DFT results

We ran rev-vdW-DF2 on O at a subsurface interstitial site of Ru(0001) (weakest-bound of 6 O_ads per cell (10.5 nm⁻²) taken to its lowest-energy O_sub site ≤ 2.15 Å deep, the rest remaining O_ads) (remark: this method missed its lab check on pure metals) and found that its energy relative to the O adatom is 2.48 eV.